Relaxed structures from a DFT study of an extra B atom in amorphous Ti37Al27C36

They can include metastable forms, forms that only their symmetry keeps from distorting, and reference structures, such as a clean host or a free molecule. Many lattices were held, and may come from another functional. Learned potentials proposed many of the starting structures, and made any amorphous part.

A cell of the glass with one added B atom (30 Al, 1 B, 40 C and 40 Ti atoms), relaxed in r2SCAN:
111
Lattice="11.2865 0.076 -0.1078 0.0751 11.1126 0.0638 -0.1044 0.0649 10.8659" pbc="T T T"
C 1.572 0.384 0.015
Ti 2.17 9.264 0.086
Ti 1.338 2.574 0.181
C 1.059 4.688 0.201
C 6.494 9.635 0.359
Ti 9.377 1.424 0.617
Ti 6.667 5.049 0.639
Ti 6.454 0.544 0.74
Ti 10.285 4.51 0.69
C 10.049 10.603 0.703
Al 3.361 6.819 0.778
Al 3.363 0.565 1.044
Ti 10.724 8.591 1.004
C 1.422 7.449 1.127
B 4.45 4.853 1.338
C 7.054 6.811 1.467
Al 7.556 8.654 1.697
Ti 4.567 9.13 1.839
C 10.294 2.961 1.998
Ti 0.679 10.911 1.998
Al 3.213 3.021 2.064
C 2.691 10.073 2.1
C 8.117 1.203 2.214
Ti 1.354 5.664 2.164
Al 8.796 6.149 2.198
Al 8.109 3.283 2.279
C 3.696 5.77 2.462
Ti 9.145 10.414 2.629
Al 0.849 2.792 2.928
C 4.053 7.294 2.92
C 10.992 9.239 2.944
Ti 1.799 8.404 3.022
Al 4.983 1.338 3.099
Ti 5.422 4.067 3.139
Ti 6.231 7.091 3.512
Ti 10 1.6 3.584
C 0.733 0.808 3.667
Ti 10.149 4.472 3.839
Al 10.677 7.521 3.919
Ti 2.768 11.056 4.046
C 1.249 6.543 4.096
Al 6.063 10.124 4.124
Ti 7.475 1.388 4.174
C 8.973 6.404 4.15
C 8.708 3.104 4.482
Ti 3.535 5.88 4.51
C 9.045 10.952 4.589
Al 3.276 3.039 4.65
C 5.753 5.429 4.679
Ti 11.148 10.145 4.798
Ti 4.062 8.544 4.9
Al 1.202 4.737 5.035
C 2.014 9.355 5.005
Ti 7.705 4.963 5.164
C 6.218 8.364 5.206
Al 0.825 1.671 5.415
Ti 8.263 8.344 5.462
C 4.51 10.432 5.608
C 2.732 1.475 5.793
Ti 1.488 7.599 5.932
C 10.548 8.22 5.91
Ti 4.886 1.249 6.019
Al 5.257 4.051 6.026
C 10.824 4.778 6.002
Al 9.778 6.389 6.086
C 3.593 7.111 6.297
Ti 9.97 2.957 6.394
Ti 5.719 6.753 6.434
Al 8.57 11.195 6.452
Ti 2.695 10.499 6.746
C 7.92 6.437 6.764
Al 7.261 2.622 6.888
Ti 6.036 9.662 6.905
C 2.935 1.47 7.219
Al 2.988 5.399 7.16
Al 11.183 0.457 7.328
C 8.092 9.53 7.407
Ti 10.061 9.162 7.722
Al 0.192 5.143 7.932
Al 1.346 2.745 8.074
Al 4.04 2.984 8.095
Ti 8.212 5.005 8.317
Al 7.535 7.763 8.254
Al 1.304 8.673 8.35
C 1.617 6.532 8.377
Ti 3.65 7.796 8.37
C 5.609 8.245 8.383
Al 9.051 1.343 8.588
Al 6.011 1.029 8.743
C 2.914 9.765 8.774
Al 5.376 5.138 8.946
Ti 2.732 0.761 9.245
Al 10.342 3.366 9.282
C 10.007 5.444 9.309
C 7.096 6.062 9.575
C 2.684 2.865 9.673
Ti 2.546 4.872 9.729
Ti 4.845 9.963 9.722
C 10.037 8.325 9.831
C 0.024 8.886 9.774
C 7.698 0.971 9.995
Al 11.175 11.002 9.998
Al 7.362 2.979 10.085
Ti 0.412 6.659 10.188
Ti 8.317 9.958 10.206
C 4.627 0.838 10.308
Ti 8.759 6.892 10.499
Ti 5.943 7.669 10.512
Ti 4.481 2.928 10.727
C 4.443 5.359 10.72
C 4 8.423 10.821

A cell of the glass after its guest was taken out (30 Al, 40 C and 40 Ti atoms), relaxed in r2SCAN:
110
Lattice="11.2865 0.076 -0.1078 0.0751 11.1126 0.0638 -0.1044 0.0649 10.8659" pbc="T T T"
C 1.578 0.342 0.007
C 4.63 4.981 -0.007
Ti 1.317 2.506 0.117
Ti 2.201 9.21 0.106
C 1.089 4.648 0.226
C 6.534 9.635 0.334
Ti 6.669 5.051 0.53
Ti 9.375 1.433 0.632
Ti 6.471 0.527 0.735
Ti 10.34 4.501 0.745
Al 3.598 6.6 0.703
C 10.053 10.604 0.727
Al 3.353 0.546 1.029
Ti 10.728 8.577 1.028
C 1.5 7.411 1.137
C 6.989 6.802 1.471
Al 7.583 8.627 1.673
Ti 4.586 9.21 1.85
Al 3.099 2.938 2.024
Ti 0.661 10.886 1.993
C 10.196 2.978 2.079
Ti 1.499 5.637 2.146
C 2.705 10.083 2.114
C 8.066 1.215 2.228
Al 8.755 6.148 2.189
Al 8.035 3.293 2.264
C 3.945 6.189 2.596
Ti 9.085 10.417 2.643
Ti 5.095 4.463 2.833
Al 0.773 2.718 2.895
Ti 1.85 8.403 3.045
C 11.002 9.221 2.967
Al 4.979 1.458 3.054
C 4.021 7.54 3.131
Ti 6.135 7.13 3.506
Ti 9.927 1.564 3.635
C 0.652 0.769 3.693
Ti 10.127 4.43 3.876
Al 10.72 7.479 3.905
Ti 2.742 11.14 4.03
C 9.006 6.381 4.125
C 1.307 6.516 4.104
Al 6.238 10.095 4.085
Ti 7.378 1.44 4.167
C 8.622 3.119 4.498
Al 3.21 3.066 4.579
C 5.73 5.441 4.637
Ti 3.507 5.941 4.6
C 8.304 10.613 4.568
Ti 0.051 10.014 4.924
Ti 4.082 8.621 4.975
C 2.048 9.378 5.023
Al 1.179 4.747 5.091
Ti 7.672 4.959 5.123
C 6.25 8.375 5.232
Al 0.785 1.704 5.405
Ti 8.324 8.538 5.372
C 4.612 10.513 5.59
C 2.705 1.493 5.777
Al 5.212 4.053 5.943
C 10.557 8.227 5.883
Ti 4.834 1.306 6.008
C 10.775 4.767 6.015
Ti 1.496 7.599 5.964
Al 9.734 6.408 6.059
Al 8.684 0.099 6.303
C 3.615 7.141 6.347
Ti 9.886 2.888 6.388
Ti 5.746 6.768 6.433
C 7.9 6.384 6.775
Ti 2.736 10.519 6.761
Al 7.197 2.629 6.887
Ti 6.089 9.698 6.944
C 2.911 1.491 7.204
Al 2.986 5.412 7.186
Al 11.195 0.435 7.296
C 8.144 9.575 7.42
Ti 10.105 9.131 7.73
Al 0.174 5.141 7.931
Al 1.324 2.725 8.07
Al 4.028 2.997 8.063
Al 7.586 7.763 8.221
Ti 8.21 4.981 8.294
C 1.634 6.507 8.403
Ti 3.694 7.783 8.395
C 5.657 8.261 8.368
Al 1.343 8.666 8.367
Al 9.044 1.311 8.581
Al 5.994 1.036 8.753
C 2.941 9.757 8.788
Al 5.355 5.169 8.935
Ti 2.729 0.737 9.243
Al 10.314 3.36 9.304
C 10.025 5.429 9.334
C 7.103 6.048 9.576
C 2.689 2.83 9.658
Ti 4.851 9.956 9.734
Ti 2.588 4.829 9.756
C 10.081 8.313 9.847
C 0.072 8.866 9.802
C 7.707 0.962 9.997
Al 11.171 10.979 10.007
Al 7.367 2.957 10.056
Ti 0.454 6.637 10.209
Ti 8.357 9.964 10.203
C 4.624 0.798 10.315
Ti 8.807 6.867 10.47
Ti 6.01 7.723 10.499
Ti 4.494 2.89 10.676
C 4.053 8.354 10.86

A cell of the glass after its guest was taken out (30 Al, 40 C and 40 Ti atoms), relaxed in r2SCAN:
110
Lattice="11.2865 0.076 -0.1078 0.0751 11.1126 0.0638 -0.1044 0.0649 10.8659" pbc="T T T"
C 1.585 0.363 0.021
C 4.688 4.972 0.011
C 4.137 8.288 0.01
Ti 1.345 2.536 0.137
Ti 2.193 9.228 0.11
C 1.13 4.673 0.236
Ti 6.778 4.985 0.405
C 6.532 9.579 0.376
Ti 9.354 1.412 0.626
Al 3.528 6.594 0.64
Ti 6.463 0.491 0.744
Ti 10.363 4.499 0.733
C 10.047 10.596 0.726
Ti 10.722 8.57 1.031
Al 3.354 0.582 1.068
C 1.446 7.465 1.145
C 6.781 6.631 1.635
Al 7.589 8.484 1.656
Ti 4.577 9.187 1.871
Al 3.144 3.037 2.033
C 10.234 2.95 2.044
Ti 0.651 10.899 1.997
C 2.709 10.103 2.124
C 8.057 1.201 2.224
Al 8.051 3.275 2.25
Ti 1.482 5.694 2.159
Al 8.688 6.079 2.175
C 3.777 6.244 2.548
Ti 5.222 4.73 2.582
Ti 9.044 10.38 2.632
Al 0.807 2.731 2.905
Al 5.015 1.566 3.049
C 10.985 9.227 2.97
Ti 1.832 8.432 3.057
C 3.994 7.564 3.151
Ti 9.938 1.55 3.613
Ti 6.16 7.229 3.6
C 0.66 0.773 3.701
Ti 10.132 4.425 3.862
Al 10.695 7.485 3.902
Ti 2.664 0.043 3.988
C 9.007 6.36 4.113
C 1.284 6.534 4.112
Al 6.199 10.137 4.138
Ti 7.401 1.438 4.185
C 8.644 3.115 4.463
Al 3.216 3.05 4.588
C 5.734 5.473 4.584
Ti 3.522 5.947 4.566
C 8.374 10.636 4.572
Ti 11.298 10.1 4.81
Ti 4.058 8.625 4.988
C 2.028 9.39 5.036
Al 1.18 4.753 5.078
Ti 7.674 4.953 5.109
C 6.245 8.422 5.299
Al 0.771 1.717 5.409
Ti 8.315 8.555 5.411
C 4.591 10.513 5.614
C 2.689 1.488 5.79
Al 5.225 4.047 5.872
C 10.547 8.224 5.891
Ti 4.831 1.302 6.022
C 10.776 4.754 6.011
Al 9.733 6.398 6.049
Ti 1.481 7.596 5.963
Al 8.651 0.107 6.332
C 3.612 7.127 6.341
Ti 9.863 2.881 6.379
Ti 5.738 6.764 6.453
C 7.896 6.378 6.761
Ti 2.73 10.525 6.776
Al 7.176 2.637 6.926
Ti 6.065 9.696 6.996
C 2.919 1.499 7.212
Al 2.978 5.4 7.165
Al 11.187 0.437 7.302
C 8.131 9.577 7.45
Ti 10.099 9.121 7.743
Al 0.191 5.14 7.918
Al 1.351 2.726 8.08
Al 4.056 2.999 8.06
Al 7.576 7.748 8.223
Ti 8.219 4.966 8.264
C 1.64 6.512 8.373
Ti 3.675 7.762 8.403
C 5.646 8.236 8.402
Al 1.346 8.687 8.36
Al 9.066 1.27 8.599
Al 5.978 0.982 8.752
C 2.951 9.758 8.793
Al 5.364 5.173 8.917
Ti 2.756 0.74 9.263
Al 10.33 3.349 9.286
C 10.061 5.414 9.322
C 7.145 6.074 9.56
C 2.72 2.831 9.659
Ti 2.618 4.829 9.74
C 10.123 8.32 9.842
C 0.097 8.892 9.808
Ti 4.856 9.918 9.764
C 7.702 0.915 9.987
Al 7.349 2.899 9.968
Al 11.179 10.997 10.018
Ti 0.498 6.645 10.208
Ti 8.346 9.918 10.216
C 4.625 0.771 10.347
Ti 8.887 6.845 10.4
Ti 5.981 7.665 10.514
Ti 4.514 2.881 10.684

A cell of the glass with one added B atom (30 Al, 1 B, 40 C and 40 Ti atoms), relaxed in r2SCAN:
111
Lattice="11.2547 -0.2421 0.0529 -0.2423 11.3193 0.2202 0.0517 0.2274 10.7646" pbc="T T T"
Ti 7.401 -0.013 0.119
Al 4.621 4.024 0.139
Ti 10.605 7.917 0.225
C 9.221 1.566 0.547
C 7.94 5.798 0.541
C 9.387 6.036 0.576
Ti 8.702 3.829 0.72
Al 3.275 1.725 0.849
Ti -0.045 2.49 0.792
Al 3.929 6.417 0.84
Ti 9.884 10.786 0.753
Al 11.094 5.022 0.934
Ti 5.749 8.574 1.06
C 8.748 9.033 1.081
Ti 6.208 2.166 1.218
Al 1.392 10.924 1.396
Al 2.994 8.762 1.513
C 5.8 10.486 1.714
Al 2.075 4.075 1.914
C 0.141 0.714 1.969
Ti 6.342 5.361 2.063
Al 1.505 6.808 2.118
Ti 8.483 7.157 2.089
C 6.57 0.321 2.168
C 7.568 3.414 2.316
C 9.571 9.116 2.257
C 6.602 7.646 2.726
Ti 4.002 10.894 2.736
Ti 7.466 9.781 2.902
C 10.875 1.327 3.029
Ti 8.686 1.45 2.981
Ti 4.326 3.058 3.104
Ti 1.78 1.457 3.346
C 6.587 3.121 3.354
Al 10.755 7.868 3.416
Al 3.788 5.65 3.54
Al 4.791 8.05 3.516
Al 11.111 5.112 3.658
Ti 10.219 10.531 3.742
C 3.908 1.195 3.816
C 9.432 6.42 3.814
Ti 8.541 4.437 3.923
Al 1.658 9.846 4.075
Ti 6.067 0.915 4.166
C 3.125 0.133 4.429
C 8.223 10.929 4.531
B 7.373 2.542 4.747
Ti 7.073 6.981 4.678
Ti 10.872 2.385 4.858
C 8.886 2.562 4.86
Al 2.003 4.119 4.87
C 3.941 4.244 5.041
Ti 5.955 4.361 5.032
Al 1.53 7.046 5.149
C 1.624 2.233 5.298
C 8.711 9.784 5.277
C 5.346 8.299 5.39
Ti 3.944 9.889 5.624
C 7.75 5.258 5.721
Ti 3.645 1.958 5.76
Al 9.44 6.453 5.827
Ti 6.624 9.898 5.779
Al 10.834 9.062 5.909
Ti 1.51 0.254 6.125
Ti 8.812 0.728 6.147
Ti 4.25 6.681 6.052
C 5.652 0.27 6.191
Al -0.068 4.986 6.313
C 6.244 7.831 6.432
Al 6.235 2.179 6.584
C 10.676 1.397 6.795
Ti 8.58 3.674 6.759
Al 2.106 8.673 7.095
Al 4.357 4.216 7.229
Ti 1.199 2.783 7.346
Ti 8.459 8.599 7.263
C 5.097 10.47 7.274
Ti 6.744 5.951 7.42
Al 2.034 5.642 7.545
C 2.831 1.281 7.612
C 0.121 0.92 7.703
C 7.854 1.867 7.667
Ti -0.115 7.414 7.776
Al 3.288 10.775 8.101
C 8.495 10.456 8.2
Ti 6.803 0.037 8.272
Ti 5.573 8.625 8.367
C 7.858 4.679 8.541
C 7.323 7.529 8.74
Ti 10.567 10.12 8.741
Al 4.128 2.121 8.895
Al 4.087 6.376 8.899
Ti 9.665 1.798 9.021
C 9.005 4.08 9.039
Al 10.98 4.407 9.049
C 9.877 8.19 9.058
Ti 6.927 2.853 9.199
Ti 1.518 0.962 9.296
Ti 8.949 6.331 9.309
C 0.493 2.842 9.479
C 8.752 11.077 9.492
C 5.69 1.288 9.846
Al 1.918 9.381 9.834
Al 2.167 3.904 9.92
Ti 8.057 9.119 9.926
Al 1.627 6.69 9.989
C 6.113 9.869 10.002
Al 6.393 6.46 10.185
C 0.378 10.471 10.541
C 8.084 2.224 10.714
Ti 4.41 10.994 10.68

A cell of the glass with one added B atom (30 Al, 1 B, 40 C and 40 Ti atoms), relaxed in r2SCAN:
111
Lattice="11.2547 -0.2421 0.0529 -0.2423 11.3193 0.2202 0.0517 0.2274 10.7646" pbc="T T T"
Ti 7.424 -0.038 0.12
Al 4.617 4.03 0.121
Ti 10.607 7.919 0.215
C 9.21 1.556 0.531
C 7.946 5.809 0.547
Ti 8.729 3.834 0.619
C 9.389 6.059 0.571
Ti 9.878 10.786 0.743
Al 3.248 1.737 0.824
Ti 11.201 2.26 0.816
Al 11.103 5.046 0.904
Al 3.942 6.397 0.891
Ti 5.747 8.591 1.063
C 8.713 9.056 1.072
Ti 6.193 2.153 1.168
Al 2.988 8.752 1.446
Al 1.372 10.918 1.386
C 5.784 10.512 1.724
Al 2.053 4.096 1.903
C 0.125 0.725 1.954
Ti 6.365 5.306 2.06
Al 1.501 6.818 2.142
Ti 8.465 7.175 2.084
C 6.601 0.336 2.162
C 7.636 3.424 2.234
C 9.543 9.127 2.248
C 6.59 7.66 2.738
Ti 3.955 10.879 2.707
Ti 8.651 1.471 2.89
Ti 7.452 9.802 2.925
C 10.841 1.347 2.998
Ti 4.279 3.065 3.091
Ti 1.747 1.48 3.333
B 6.592 3.108 3.308
Al 10.731 7.877 3.4
Al 4.783 8.098 3.534
Al 11.079 5.1 3.631
Al 3.842 5.667 3.583
Ti 10.191 10.55 3.733
C 3.885 1.182 3.782
C 9.414 6.416 3.793
Ti 8.527 4.409 3.929
Ti 6.075 0.92 4.136
Al 1.639 9.837 4.06
C 3.077 0.14 4.393
C 8.204 10.945 4.559
C 7.345 2.515 4.683
Ti 7.071 6.984 4.679
Ti 10.792 2.407 4.832
Al 2.001 4.097 4.808
C 8.768 2.513 4.87
C 3.936 4.233 5.06
Ti 5.959 4.343 5.057
Al 1.55 7.04 5.114
C 1.581 2.238 5.274
C 8.706 9.764 5.257
C 5.369 8.355 5.412
Ti 3.942 9.94 5.603
Ti 3.655 1.932 5.74
C 7.762 5.222 5.734
Al 9.437 6.444 5.805
Ti 6.646 9.957 5.843
Al 10.796 9.071 5.883
Ti 1.473 0.278 6.102
Ti 4.272 6.719 6.076
C 5.554 0.298 6.15
Ti 8.912 0.623 6.221
Al -0.02 5.017 6.267
C 6.263 7.861 6.442
Al 6.299 2.158 6.515
C 10.689 1.484 6.768
Ti 8.692 3.712 6.841
Al 2.056 8.735 7.022
Al 4.351 4.219 7.221
Ti 8.451 8.552 7.244
Ti 1.188 2.803 7.323
C 5.091 10.506 7.291
Ti 6.748 5.942 7.415
Al 2.048 5.666 7.545
C 2.796 1.29 7.59
C 7.877 1.864 7.633
C 0.06 0.93 7.669
Ti -0.119 7.424 7.755
Al 3.267 10.792 8.081
C 8.464 10.44 8.167
Ti 6.795 0.045 8.285
Ti 5.576 8.616 8.37
C 7.839 4.679 8.557
C 7.316 7.518 8.74
Ti 10.545 10.127 8.722
Al 4.105 2.128 8.873
Al 4.094 6.361 8.925
Ti 9.658 1.802 9.042
Al 10.981 4.418 8.999
C 9.875 8.194 9.048
C 9.004 4.088 9.058
Ti 6.927 2.849 9.167
Ti 1.502 0.971 9.277
Ti 8.961 6.334 9.301
C 0.482 2.85 9.464
C 8.732 11.069 9.469
C 5.676 1.303 9.822
Al 1.89 9.387 9.784
Al 2.159 3.911 9.894
Ti 8.055 9.117 9.902
Al 1.638 6.707 9.985
C 6.103 9.873 9.999
Al 6.399 6.45 10.189
C 0.369 10.482 10.52
C 8.07 2.2 10.688
Ti 4.408 11.009 10.667

A cell of the glass after its guest was taken out (30 Al, 40 C and 40 Ti atoms), relaxed in r2SCAN:
110
Lattice="11.2547 -0.2421 0.0529 -0.2423 11.3193 0.2202 0.0517 0.2274 10.7646" pbc="T T T"
Ti 7.414 -0.004 0.161
Al 4.474 4.089 0.333
C 7.934 5.857 0.536
C 9.162 1.587 0.583
C 9.382 6.072 0.579
Al 3.988 6.614 0.588
Al 3.219 1.711 0.82
Ti 8.639 3.879 0.785
Ti 9.862 10.827 0.761
Ti 11.144 2.279 0.885
Al 11.076 5.046 0.865
C 8.638 9.125 1.046
Ti 5.795 8.67 1.078
Ti 6.189 2.24 1.296
Al 1.358 10.892 1.388
Al 3.007 8.789 1.528
C 5.786 10.598 1.783
C 0.133 0.714 1.946
Al 1.967 4.04 1.965
Ti 6.319 5.491 1.983
Al 1.528 6.815 1.992
Ti 8.493 7.223 2.066
C 6.662 0.399 2.234
C 9.531 9.159 2.191
C 7.38 3.631 2.445
C 6.623 7.68 2.719
Ti 3.924 10.884 2.743
C 10.853 1.306 3.022
Ti 8.659 1.425 2.99
Ti 7.46 9.813 2.969
Ti 4.154 2.949 3.084
Al 10.792 7.883 3.302
Ti 1.753 1.402 3.365
Al 3.832 5.598 3.389
Al 4.812 8.023 3.508
Al -0.07 5.378 3.559
C 9.473 6.429 3.747
Ti 10.196 10.525 3.741
C 3.898 1.103 3.859
Ti 8.664 4.434 3.914
Al 1.641 9.821 4.083
Ti 6.159 0.884 4.236
C 3.075 0.082 4.466
Ti 6.122 4.106 4.587
Ti 7.171 7.025 4.661
C 8.232 10.885 4.661
C 7.508 2.305 4.81
Ti 10.869 2.402 4.832
C 8.884 2.554 4.892
Al 2.102 4.092 4.885
C 4.072 4.2 4.919
Al 1.589 7.024 5.077
C 8.682 9.586 5.165
C 1.619 2.219 5.311
C 5.434 8.363 5.379
C 7.716 5.181 5.639
Ti 4.013 9.895 5.618
Ti 3.694 1.891 5.775
Al 9.46 6.423 5.767
Al 10.823 9.011 5.878
Ti 4.304 6.68 5.966
Ti 6.759 9.94 6.008
Ti 1.501 0.256 6.144
C 5.624 0.271 6.222
Ti 8.768 0.855 6.205
Al -0.017 4.992 6.241
C 6.279 7.827 6.422
Al 6.283 2.215 6.542
C 10.653 1.435 6.811
Ti 8.686 3.773 6.864
Al 4.464 4.193 6.99
Al 2.118 8.645 7.045
Ti 8.489 8.423 7.238
Ti 1.195 2.794 7.332
C 5.078 10.472 7.331
Ti 6.758 5.918 7.353
Al 2.065 5.623 7.47
C 2.803 1.251 7.631
C 0.089 0.954 7.711
C 7.819 1.955 7.709
Ti -0.119 7.387 7.769
C 8.32 10.431 8
Al 3.262 10.753 8.118
Ti 6.692 0.13 8.325
Ti 5.593 8.588 8.388
C 7.803 4.718 8.585
Al 4.146 6.224 8.748
C 7.31 7.502 8.741
Ti 10.453 10.154 8.672
Al 4.079 2.195 8.845
Al 10.936 4.404 8.978
C 9.868 8.213 9.041
Ti 9.587 1.839 9.09
C 8.945 4.104 9.124
Ti 6.874 2.934 9.236
Ti 1.451 0.978 9.296
Ti 8.973 6.336 9.313
C 8.637 11.091 9.322
C 0.435 2.858 9.505
Al 1.865 9.382 9.822
C 5.611 1.375 9.896
Al 2.105 3.917 9.94
Al 1.648 6.686 9.908
Ti 8.026 9.153 9.852
C 6.075 9.902 10.008
Al 6.418 6.306 10.094
C 0.325 10.494 10.494
Ti 4.393 11.033 10.716
C 7.999 2.256 10.79
Ti 10.629 8.22 10.973

A cell of the glass with one added B atom (30 Al, 1 B, 40 C and 40 Ti atoms), relaxed in r2SCAN:
111
Lattice="11.3664 -0.0949 0.0507 -0.0929 10.8277 -0.1301 0.0489 -0.1298 11.0507" pbc="T T T"
Al 0.16 8.816 -0.086
Al 2.34 10.431 -0.04
Al 8.216 9.029 0.087
C 10.26 1.787 0.199
Al 6.52 0.74 0.324
Al 9.634 6.746 0.254
Al 9.399 3.973 0.378
Al 2.168 2.359 0.542
Ti 6.893 3.707 0.989
Al 4.792 8.831 1.122
C 5.471 2.218 1.244
Al 8.741 1.38 1.523
Ti 0.571 6.705 1.644
Ti 6.957 6.948 1.584
C 5.573 5.171 1.672
Ti 11.134 0.014 1.86
Ti 4.347 0.567 1.903
C 0.184 8.907 1.964
Ti 11.07 2.826 2.053
Ti 4.267 3.48 2.205
Ti 3.788 6.388 2.231
Ti 2.27 9.044 2.204
Ti 6.948 9.92 2.415
Al 1.879 4.464 2.519
Ti 9.605 8.501 2.603
C 9.112 10.554 2.562
C 11.299 4.839 2.768
C 5.855 8.172 2.823
Al 2.167 1.648 2.903
Al 9.161 5.947 3.023
Al 6.402 2.159 3.163
C 1.857 7.106 3.175
Al 8.613 3.389 3.346
C 0.245 1.429 3.368
C 5.79 0.37 3.495
C 2.911 10.722 3.475
Ti 6.175 5.083 3.679
C 10.36 4.315 3.769
C 8.545 9.983 3.826
B 5.196 7.332 3.989
Al 0.475 8.52 4.027
C 4.37 6.025 4.125
Ti 4.61 9.609 4.126
C 5.108 3.344 4.227
C 2.457 9.598 4.325
Ti 9.759 0.932 4.444
C 9.983 7.31 4.362
Ti 0.622 5.979 4.461
Ti 0.683 3.098 4.633
Ti 7.411 7.749 4.605
Ti 4.24 1.497 4.691
Ti 1.095 0.224 4.889
C 8.089 2.18 4.866
Ti 3.333 4.43 4.906
Ti 2.985 7.486 4.886
Ti 7.035 0.121 5.227
C 10.618 4.413 5.304
C 5.058 8.027 5.382
Ti 9.657 9.106 5.619
Ti 6.655 3.443 5.748
C 7.335 5.691 5.688
C 2.183 1.755 5.847
C 2.003 6.004 6.005
Ti 9.601 6.062 6.045
C 5.036 0.038 6.089
C 10.775 0.123 6.247
C 8.031 1.631 6.247
Ti 5.244 6.196 6.191
C 2.007 3.128 6.28
C 7.566 9.068 6.293
Ti 9.379 3.226 6.517
C 3.241 5.73 6.613
C 7.922 4.91 6.878
Al 0.736 7.54 6.868
Ti 5.53 9.12 6.941
Ti 3.231 0.225 7.058
Ti 0.625 4.691 7.114
Ti 0.447 1.809 7.203
Al 9.157 0.424 7.375
Al 5.69 1.531 7.388
Ti 7.589 7.159 7.394
C 8.428 9.225 7.478
Al 0.377 10.024 7.493
C 10.778 6.339 7.866
Ti 3.219 3.437 7.969
C 5.653 6.902 8.12
C 10.571 3.194 8.198
C 4.019 1.445 8.571
Ti 6.396 4.562 8.641
Ti 3.63 6.185 8.603
Al 2.573 8.843 8.629
Ti 9.843 8.174 8.674
Ti 9.42 4.964 8.757
C 1.795 4.759 8.948
Al 7.5 10.206 9.042
Al 2.111 1.204 9.236
Al 9.315 2.03 9.399
Al 4.605 10.632 9.431
C 4.437 4.436 9.475
Ti 0.626 6.343 9.532
Al 5.382 8.139 9.663
Ti 0.426 3.468 9.823
C 8.057 3.572 9.921
C 6.828 2.951 9.96
Al 7.551 6.588 9.967
Al 11.019 0.083 10.078
Ti 4.9 2.532 10.24
C 10.788 5.031 10.691
Al 2.785 4.637 10.787
Al 5.195 5.676 10.902
Al 2.774 7.447 10.959

A cell of the glass after its guest was taken out (30 Al, 40 C and 40 Ti atoms), relaxed in r2SCAN:
110
Lattice="11.3664 -0.0949 0.0507 -0.0929 10.8277 -0.1301 0.0489 -0.1298 11.0507" pbc="T T T"
Al 0.103 8.778 -0.066
Al 2.72 7.566 -0.038
Al 2.333 10.405 -0.05
Al 8.409 9.044 0.072
Al 6.535 0.86 0.247
C 10.261 1.79 0.166
Al 9.622 6.652 0.314
Al 9.378 3.867 0.352
Al 2.188 2.325 0.527
Ti 6.85 3.781 0.97
Al 4.79 8.909 1.089
C 5.475 2.276 1.247
Al 8.767 1.385 1.512
Ti 7 6.994 1.585
C 5.543 5.255 1.73
Ti 0.645 6.739 1.7
Ti 11.164 0.006 1.875
Ti 4.343 0.628 1.889
Ti 11.111 2.856 2.022
C 0.201 8.905 1.986
Ti 4.277 3.547 2.219
Ti 2.293 9.079 2.268
Ti 6.989 10.01 2.333
Ti 3.97 6.583 2.461
C 9.136 10.568 2.544
Al 1.979 4.563 2.585
C 5.906 8.279 2.644
Ti 9.61 8.494 2.624
C 0.056 4.902 2.795
Al 2.182 1.694 2.912
Al 6.409 2.191 3.153
Al 9.028 5.995 3.18
C 0.253 1.472 3.339
Al 8.645 3.407 3.307
C 1.916 7.156 3.258
C 5.795 0.39 3.471
C 2.96 10.743 3.45
Ti 6.215 5.102 3.692
C 10.381 4.368 3.764
C 8.552 9.989 3.791
Al 0.46 8.505 4.045
Ti 4.673 9.518 4.006
C 5.094 3.392 4.228
Ti 9.752 0.958 4.428
C 4.702 6.507 4.396
C 10.1 7.298 4.382
C 2.566 9.745 4.448
Ti 0.677 5.991 4.521
Ti 0.696 3.147 4.597
Ti 7.067 7.727 4.558
Ti 4.276 1.479 4.683
Ti 1.062 0.229 4.846
C 8.075 2.203 4.838
Ti 3.366 4.486 4.95
Ti 2.925 7.644 5.026
Ti 6.998 0.073 5.223
C 5.008 7.723 5.202
C 10.604 4.425 5.306
C 7.369 5.687 5.639
Ti 9.572 9.096 5.567
Ti 6.617 3.426 5.744
C 2.174 1.748 5.812
C 5.044 -0.066 6.065
C 2.044 5.992 6.086
Ti 9.603 6.081 6.055
C 10.743 0.087 6.208
C 8.023 1.608 6.197
C 2.011 3.118 6.242
C 7.461 8.99 6.223
Ti 5.301 5.989 6.362
Ti 9.348 3.227 6.508
C 3.276 5.645 6.675
Ti 5.425 8.903 6.841
Ti 3.198 0.099 6.924
C 7.852 4.919 6.881
Al 0.766 7.515 6.94
Ti 0.593 4.668 7.131
Ti 0.422 1.793 7.15
Al 9.126 0.396 7.341
Al 5.593 1.516 7.309
Ti 7.585 7.15 7.374
C 8.347 9.228 7.391
Al 0.342 10.001 7.451
Ti 3.236 3.446 7.926
C 10.778 6.313 7.893
C 10.556 3.174 8.18
C 5.662 6.908 8.169
C 3.994 1.418 8.524
Ti 3.597 6.187 8.649
Ti 9.828 8.132 8.632
Al 2.577 8.836 8.639
Ti 6.389 4.528 8.715
Ti 9.389 4.945 8.765
C 1.78 4.72 8.939
Al 7.478 10.069 9.033
Al 2.113 1.151 9.169
Al 9.311 1.997 9.354
Al 4.59 10.634 9.393
C 4.422 4.443 9.519
Ti 0.618 6.285 9.581
Al 5.294 8.151 9.663
Ti 0.411 3.405 9.812
C 8.029 3.511 9.905
C 6.803 2.868 9.972
Al 7.529 6.651 9.959
Al 11.033 0.062 10.075
Ti 4.84 2.52 10.229
C 10.761 4.954 10.7
Al 2.742 4.615 10.789
Al 5.154 5.732 10.952
